Computed values

## tetragonal HfNiSi (I4/mmm)
DFT (PBEsol) results
bulk modulus B: 179 GPa

## tetragonal Y2SnN2 (I4/mmm)
MACE-MPA-0 (machine-learned potential) results
remark: doubtful: it relaxed to a cell whose proportions differ from the given one's by over 8%
bulk modulus B: 62 GPa

## rhombohedral Cd4MgS4Se (R3m)
DFT (PBEsol) results
bulk modulus B: 58 GPa

## triclinic Ag2AlAsS4 (P1)
HISS results
bulk modulus B: 29 GPa

## Ta8Ga (I4/mmm)
PET-OMat-S (machine-learned potential) results
bulk modulus B: 176 GPa

## tetragonal LiCu2SbS4 (I-4)
PET-OMat-S (machine-learned potential) results
bulk modulus B: 53 GPa

## ZrFeRhGa (F-43m)
HSE06 hybrid DFT results
bulk modulus B: 194 GPa

## rhombohedral Y2PdTe (R3m)
PET-OMat-S (machine-learned potential) results
bulk modulus B: 61 GPa

## rhombohedral Cd2Al2O5 (R3m)
DFT (PBEsol) results
bulk modulus B: 154 GPa

## trigonal Sr2GeSe3 (P-3m1)
DFT (PBEsol) results
bulk modulus B: 51 GPa

## Zr5Mo (C2/m)
DFT (PBEsol) results
bulk modulus B: 104 GPa

## fluorite calcium fluoride
AFQMC results
bulk modulus B: 84 GPa
expt.: bulk modulus 81 GPa (fluorite, isothermal, zero pressure)

## cubic Cd4SO3 (P-43m)
PET-OMat-S (machine-learned potential) results
bulk modulus B: 79 GPa

## VCu3 (Pm-3m)
DFT (PBEsol) results
bulk modulus B: 154 GPa

## Sc3InO (Pm-3m)
PET-OMAD-S (machine-learned potential) results
bulk modulus B: 100 GPa

## orthorhombic Pd5Zn (Cmmm)
DFT (PBEsol) results
bulk modulus B: 192 GPa

## hexagonal SrPd2Al3 (P6/mmm)
SevenNet-l3i5 (machine-learned potential) results
bulk modulus B: 83 GPa

## monoclinic ZrTaVSi6 (P2)
PET-OMAD-S (machine-learned potential) results
bulk modulus B: 156 GPa

## monoclinic Pb3ZnTe4 (C2/m)
PET-OMAD-S (machine-learned potential) results
bulk modulus B: 44 GPa

## monoclinic Ba3Rh6Zn2Cd (C2/m)
PET-OMat-S (machine-learned potential) results
bulk modulus B: 61 GPa

## orthorhombic Ca3Fe2O5 (Immm)
DFT (PBEsol) results
remark: doubtful
bulk modulus B: 128 GPa

## A15 Mo3Ge
DFT (PBEsol) results
bulk modulus B: 259 GPa

## tetragonal Pb6CdTe7 (I4/mmm)
DFT (PBEsol) results
bulk modulus B: 45 GPa

## cubic MgRhPdZn (F-43m)
DFT (PBEsol) results
bulk modulus B: 149 GPa